Crystal	Space group	Functional	Number of electrons in occupied 5s states per Sn atom	VBM-referenced center of mass of the occupied Sn 5s partial DOS [eV]	Number of electrons in occupied 5p states per Sn atom	VBM-referenced center of mass of the occupied Sn 5p partial DOS [eV]	Number of electrons in occupied 2p states per O atom	VBM-referenced center of mass of the occupied O 2p partial DOS [eV]
rutile tin(IV) oxide	P42/mnm, tetragonal	r2SCAN meta-GGA	0.6	-6.66	0.9	-3.89	5.0	-2.45